Simulation summary

When hexagonal LiMn<sub>6</sub>Ge<sub>6</sub> (P6/mmm, No. 191) (elements: Ge and Mn) is calculated with r2SCAN, the lowest Ge–Mn antisite pair formation energy is 2.11 eV.